## clean (110) facet of W, bis(ethylbenzene)molybdenum adsorbed on a full inhibitor layer of butylphosphonic acid (bound by BuPO3H2 → PC4H10O3* + ½ H2; 5.4 per nm²), less one molecule per cell,, 1.48 nm² cell
transition-state theory on r²SCAN+rVV10 results
remark: not checked against measurements; the reference layer relaxed to a lower form; with estimated vibrations
log10 of the rate constant for non-dissociative desorption in s⁻¹ at 150 °C: 12.4

## amorphous SiO2 with 4.1 OH per nm², tetraisopropoxohafnium adsorbed on a full inhibitor layer of (dimethylamino)trimethylsilane (bound by SiMe3(NMe2) + H* → SiC3H9* + C2H7N; 2.8 per nm²), less one molecule per cell,, 1.45 nm² cell
transition-state theory on rev-vdW-DF2//r²SCAN+rVV10 results
remark: not checked against measurements; crowded by its periodic images; one patch of a glass that a learned potential made; the slab has a lower form; with estimated vibrations
log10 of the rate constant for non-dissociative desorption in s⁻¹ at 150 °C: 11.6

## β-Si3N4(0001) slab with coverages of 6.0 nm⁻² for Si-H and 6.0 nm⁻² for NH, (dimethylamino)trimethylsilane adsorbed, 1.50 nm² cell
transition-state theory on rev-vdW-DF2//r²SCAN+rVV10 results
remark: not checked against measurements
log10 of the rate constant for non-dissociative desorption in s⁻¹ at 150 °C: 12.6

## Si(110) covered by a monolayer of hydrogen (one atom bound to each uppermost Si), PCl3 adsorbed, 1.25 nm² cell
transition-state theory on ωB97M-V//r²SCAN+rVV10 results
remark: not checked against measurements
log10 of the rate constant for non-dissociative desorption in s⁻¹ at 150 °C: 12.8

## bare TiN(100), (2,4-dimethylpentadienyl)(ethylcyclopentadienyl)ruthenium adsorbed on a full inhibitor layer of pyridine (bound by pyridine → C5H4N* + ½ H2; 4.5 per nm²), 1.78 nm² cell
transition-state theory on optB88-vdW//r²SCAN+rVV10 results
remark: not checked against measurements; with estimated vibrations
log10 of the rate constant for non-dissociative desorption in s⁻¹ at 150 °C: 10.7
log10 of the rate constant for non-dissociative desorption in s⁻¹ at 250 °C: 12.3

## non-crystalline Ta2O5 with 4.7 surface OH groups per square nanometer, tetrakis(dimethylamido)hafnium adsorbed on a full inhibitor layer of butylphosphonic acid (bound by BuPO3H2 + OH* → PC4H10O3* + H2O; 4.7 per nm²), 1.27 nm² cell
transition-state theory on optB88-vdW//r²SCAN+rVV10 results
remark: not checked against measurements; one patch of a glass that a learned potential made; the slab has a lower form; with estimated vibrations
log10 of the rate constant for non-dissociative desorption in s⁻¹ at 150 °C: 8.7
log10 of the rate constant for non-dissociative desorption in s⁻¹ at 250 °C: 10.7
log10 of the rate constant for non-dissociative desorption in s⁻¹ at 350 °C: 12.0

## non-crystalline Al2O3 with 7.2 surface OH groups per square nanometer, W(CO)6 adsorbed on a full inhibitor layer of aniline (bound by aniline + OH* → C6H6N* + H2O; 4.5 per nm²), 1.11 nm² cell
transition-state theory on optB88-vdW//r²SCAN+rVV10 results
remark: not checked against measurements; one patch of a glass that a learned potential made; the slab has a lower form; with estimated vibrations
log10 of the rate constant for non-dissociative desorption in s⁻¹ at 150 °C: 12.2

## clean (111) facet of Cu, tetrakis(dimethylamido)hafnium adsorbed on a full inhibitor layer of butylphosphonic acid (bound by BuPO3H2 → PC4H10O3* + ½ H2; 5.4 per nm²), less one molecule per cell,, 1.48 nm² cell
transition-state theory on optB88-vdW//r²SCAN+rVV10 results
remark: not checked against measurements; the reference layer relaxed to a lower form; with estimated vibrations
log10 of the rate constant for non-dissociative desorption in s⁻¹ at 150 °C: 11.6
log10 of the rate constant for non-dissociative desorption in s⁻¹ at 250 °C: 13.0

## non-crystalline HfO2 with 6.7 surface OH groups per square nanometer, HfCl4 adsorbed on a full inhibitor layer of benzenethiol (bound by PhSH + OH* → C6H5S* + H2O; 4.2 per nm²), 1.19 nm² cell
transition-state theory on ωB97M-V//r²SCAN+rVV10 results
remark: not checked against measurements; one patch of a glass that a learned potential made; with estimated vibrations
log10 of the rate constant for non-dissociative desorption in s⁻¹ at 150 °C: 9.4
log10 of the rate constant for non-dissociative desorption in s⁻¹ at 250 °C: 11.1
log10 of the rate constant for non-dissociative desorption in s⁻¹ at 350 °C: 12.3

## bare Ru(0001), tetrakis(dimethylamido)hafnium adsorbed on a full inhibitor layer of hexamethyldisilazane (bound by SiMe3(NHSiMe3) → Si2C6H18N* + ½ H2; 1.9 per nm²), 1.57 nm² cell
transition-state theory on r²SCAN+rVV10 results
remark: not checked against measurements; with estimated vibrations
log10 of the rate constant for non-dissociative desorption in s⁻¹ at 150 °C: 12.0

## hydroxylated monoclinic ZrO2(-111) with 4.5 bridging OH nm⁻², tricarbonyl(trimethylenemethane)ruthenium adsorbed on a full inhibitor layer of trimethoxy(propyl)silane (bound by Si(nPr)(OMe)3 + H* → SiC5H13O2* + CH4O; 2.3 per nm²), 1.33 nm² cell
transition-state theory on optB88-vdW//r²SCAN+rVV10 results
remark: not checked against measurements; with estimated vibrations
log10 of the rate constant for non-dissociative desorption in s⁻¹ at 150 °C: 12.0